Computed values

formula & space group & theory & result \\
\hline
HgLiO$_4$V & P$\bar{4}$2$_1$m, No. 113 & r2SCAN+rVV10 & VB1–VB2 splitting 0.00 eV \\
BrGeI$_2$Tl & I4cm, No. 108 & r2SCAN+rVV10 & principal component of the electric field gradient at the thallium site -11.1 ×10²¹ V/m²; η$_Q$(Tl) 0.03; principal component of the electric field gradient at the germanium site -3.25 ×10²¹ V/m²; η$_Q$(Ge) 0.00; abs(C$_Q$) for Ge 15.4 MHz; highest pure quadrupole resonance frequency of germanium 2.57 MHz \\